amorphous indium gallium oxide with an atomic In:Ga ratio of 3:1, O atom (bonded to 4 In; 3.60 Å from the defect) at an O vacancy (charge +2; the missing O was bonded to 3 In; nearest metals In at 2.3 Å, In at 2.5 Å, In at 2.6 Å, In at 2.6 Å and Ga at 3.5 Å) / r2SCAN (remark: such values missed their lab check; a learned potential made the glass; the sign means little, as η is near 1) / ¹⁷O quadrupole coupling constant (C_Q) -3.18 MHz / η (EFG) 0.97
Br-adsorbed Mo(110) (θ = 10.7 Br/nm², initially adsorbate-free surface), removal of one surface atom as MoBr(g), 0.84 nm² surface cell / RPBE//r²SCAN+rVV10 (remark: not checked against measurements; an upper bound) / E_rem, lowest value among the sites found, any ligands sourced from the surface 4.26 eV
molybdenum disilicide [I4/mmm, no. 139], freestanding nanowire (growth direction [110], diameter 0.95 nm), periodic Mo8Si16 cell of 24 atoms, current parallel to the wire, at 300 K / RPBE on rescaled r²SCAN geometries (remark: not checked against measurements; partly reconstructed from the ideal cut; functionals differ widely on its moments; the k-mesh may miscount a channel) / ballistic conductance for a Fermi level shift of -0.2 eV 2.66 G₀ / ballistic conductance for a Fermi level shift of -0.1 eV 2.87 G₀ / ballistic conductance for a Fermi level shift of +0.1 eV 4.22 G₀ / ballistic conductance for a Fermi level shift of +0.2 eV 3.34 G₀
amorphous sp²-bonded BN, one Xe atom, at one cell's bottleneck, in a ring of 7 B and 7 N atoms, centred 0.94 Å from the nearest atom of the undisturbed glass, closest contact Xe to N 2.58 Å / rev-vdW-DF2 on r²SCAN+rVV10 geometries (remark: not checked against measurements; the glass is a bond-switching model; bonds of the glass change) / permeation activation energy EP (maximum along the most favorable pathway through the glass, measured from the free gas) 6.99 eV / Ea for diffusion (highest transition state on the easiest route through the glass vs. the most stable site) 7.40 eV
AbC BcA-stacked parallel HfSe2-on-ZrSe2 heterobilayer, stacking written from the bottom layer up, anion sites capitalized, lattice mismatch fully accommodated by strain / rev-vdW-DF2 (remark: not checked against measurements) / electrostatic potential jump from the vacuum below to the vacuum above 25.1 mV / rigid-layer shear mode frequency 8.9 1/cm / interlayer breathing mode frequency in the rigid-layer approximation 28.8 1/cm
gas-phase ion-pair formation e⁻ + SnMe(NH2) → SnMe⁺ + NH2⁻ + e⁻ / PBE0-D3(BJ)//ωB97X-D3(BJ) (remark: not checked against measurements) / thermochemical threshold at 0 K 9.39 eV
beta-gallia, N_O, O site with Ga coordination number 3 and average bond distance 1.91 Å, supercell moment 1 μB for charge +4, 0 μB for charge +3 / DD-r²SCAN (remark: it has rearranged away from the named sites; the same atoms are lower as another defect; one charge is never the lowest (negative U); the spin is unsure; the host also self-traps holes; such values missed their lab check) / E_opt (vertical), hole photoionization to the valence band from charge +4 3.61 eV
single Rh atom adsorbed on Cu(100) / RPBE (remark: the same calculation in r2SCAN+rVV10 missed its lab check on metal adatoms) / ΔE_ads from the free atom (negative = exothermic) -3.547 eV
aluminium oxide, PKA on the Al sublattice, α-Al2O3 structure type, 6 coordinating O atoms, supercell of 190 atoms at 0 K, momentum imparted along [1 -0.1 -0.9 0.02], 42° from the vector to a coordinating atom, Al atom 2.8 Å ahead lying 0.5 Å off the recoil line / r²SCAN molecular dynamics (remark: not checked against measurements) / excess energy of the relaxed damaged cell over the undamaged cell following a recoil of 88.7 eV 7.36 eV
gas-phase dissociative ionization e⁻ + Pt(CO)2(CNMe) → Pt(CO)(CNMe) + CO⁺ + 2 e⁻, CNMe: methyl isocyanide / r²SCAN-D4//ωB97X-D3(BJ) (remark: not checked against measurements) / thermochemical threshold at 0 K 14.95 eV
α-quartz SiO2(0001) with 9.7 F per nm², recoil ejection of SiF2 from the surface, SiF2 launched as a whole with 17.83 eV along the outward normal, its Si having 2 bonds to surface O and lying 1.29 Å below the outermost atom, 1.44 nm² surface cell, T = 0 K, single trajectory / r²SCAN molecular dynamics (remark: may be off, as the trajectory didn't conserve energy well) / normal kinetic energy of SiF2 at 7.5 fs 15.13 eV / normal kinetic energy of SiF2 at 16.46 fs 10.20 eV / normal kinetic energy of SiF2 at 26.15 fs 5.85 eV / normal kinetic energy of SiF2 at 42.21 fs 1.57 eV / normal kinetic energy of SiF2 at 79.44 fs 0.30 eV / normal kinetic energy of SiF2 at 157.06 fs 0.12 eV
the gas-phase reaction ReO3(OiPr) → ReO3 + OiPr / CCSD(T)//PBE0-D3(BJ) (remark: not checked against measurements) / bond dissociation enthalpy, ΔH_298 417.8 kJ mol⁻¹
oxygen vacancy near the HfO2/Si(001) interface, interface no. 2, lower (001) face of Si/amorphous HfO2, 6.6 Å from the interface into the HfO2, site coordinated by 3 Hf / HSE06 (remark: one site in one model) / net spin moment of the cell at charge +2 0.00 Bohr magnetons / shortest distance between Hf atoms on opposite sides of the vacancy, charge state +2 3.37 Å
gaseous Ir(O2CH)2, name: bis(formato)iridium / ωB97X-D3(BJ) / E_ZPE 1.339 eV
I atom transfer from adsorbed SiCl2I2 to the Si-terminated CoSi2(111) surface, leaving SiCl2I* / r²SCAN+rVV10//rev-vdW-DF2 (remark: the same calculation in rev-vdW-DF2 missed its lab check) / barrier height from the adsorbed reactant to the transition state 0.36 eV / transition-state energy referenced to the vapour-phase reactant -0.23 eV
amorphous indium gallium oxide with an atomic In:Ga ratio of 1:5, Ga atom (bonded to 6 O; 2.97 Å from the defect) at interstitial H (charge -1; as a hydroxyl; nearest metals Ga at 2.5 Å, In at 2.6 Å, Ga at 2.7 Å, Ga at 3.0 Å and Ga at 3.1 Å) / LAK on r²SCAN geometries (remark: such values missed their lab check; a learned potential made the glass; metals trap two of the electrons, and in HSE06 such forms are almost never as stable as charge +1) / nuclear quadrupole coupling constant C_Q of ⁷¹Ga -9.2 MHz